Simulation summary

At the HSE06 level, LiFeP2S6 [C2] shows a calculated electronic band gap of 2.00 eV.